Calculated properties

1. silicon-I, interstitial Tc, charge -1, spin 1, about Td symmetry, nucleus: Si with 4 Si at 2.35 to 2.36 Å, 4.49 Å from the atom with the most spin, mean of 12 alike: hybrid DFT (HSE06) (remark: sensitive to the k-mesh; the isotropic part lacks core polarization) isotropic ²⁹Si hyperfine coupling a -11.7 MHz, axial ²⁹Si hyperfine coupling b (A∥ = a + 2b) -0.37 MHz